Calculated properties

Crystal  Symmetry  System  Method  Remark  Result  experiment
La2ScAlO6  P4/mmm, #123  P = 1.5 GPa  PBE  -  average volume per atom 12.2 A^3/atom  -
BaFBr  P4/nmm  on the lattice of BaFCl  PBEsol  -  m_e* 0.48 m0  -
Na2YAuCl6  Fm-3m, #225  -  WC  -  directionally averaged hole effective mass (harmonic mean) 0.802 m0  -
In  I-43d, #220  -  r2SCAN  doubtful  calculated density 7.185 g/cm³  In (A6, I4/mmm): density = 7.31 g/cm³ (298 K)
Hf2ZrTiSi4  Pm, #6  +0.8% (010) biaxial strain  RPBE  -  mean density of states in a window of roughly ±0.2 eV centred on E_F 0.273 states/eV per atom  -
Pb2ZrTiO6  P4mm, #99  +1.6% (001) biaxial strain  AM05  -  average volume per atom 13.6 A^3/atom  -
HgSiO3  C2/m, #12  -  PBEsol  -  directionally averaged hole effective mass (harmonic mean) 1.361 m0  -
Ta3Mn8Hg  Cm, #8  -  PBE  -  average volume per atom 13.3 A^3/atom  -
NbMoSe4  P-6m2, #187  -0.75% (0001) biaxial strain  rev-vdW-DF2  -  mean density of states in a window of roughly ±0.2 eV centred on E_F 0.467 states/eV per atom; E(ε) − E(0) 1.727 meV atom⁻¹; mean in-plane normal stress in the tension-positive convention -1.525 GPa  -
MgCdSe2  Fdd2  -  PET-OMat-S (machine-learned potential)  -  average volume per atom 28.4 A^3/atom  -
CoF2  P42/mnm  -4.5% biaxial strain in the (001) plane  rSCAN  -  magnetic moment per atom 0.00 μB/atom  -
C1b NiMnSb  -  +1.2% strain applied along the [001] axis  TPSS  -  magnetic moment per atom 1.33 μB/atom  unstrained NiMnSb (C1_b half-Heusler, F-43m): saturation moment per atom = 1.33 μB
V3Sb2  R-3m, #166  +2% (0001) biaxial strain  r2SCAN  -  out-of-plane strain normal to (0001) -1.032 %  -
GeSi2O6  C222  -  HSE06@PBE  -  calculated band gap 6.41 eV  -
SiO2  Ima2  +1% biaxial strain in the (001) plane  PET-OMat-S (machine-learned potential)  -  E(ε) − E(0) 1.419 meV atom⁻¹; mean in-plane normal stress in the tension-positive convention 1.235 GPa  -
TaNbO4  Cmmm, #65  P = 10 GPa  PBEsol  -  length of lattice vector a 6.895 Å; lattice constant b 6.905 Å; c lattice constant 2.840 Å; calculated density 8.296 g/cm³; average nearest-neighbor distance 1.984 Å; minimum first-shell coordination distance d_min of Nb 1.995 Å  -